DFT results

Compound & Space group & Theory & Formation energy [eV atom⁻¹] \\
\hline
hexagonal samarium titanium antimonide Sm3TiSb5 & No. 193 & r2SCAN+rVV10 & -1.07 \\
monoclinic sodium tantalum fluoride NaTaF4 & No. 14 & r2SCAN+rVV10 & -2.87 \\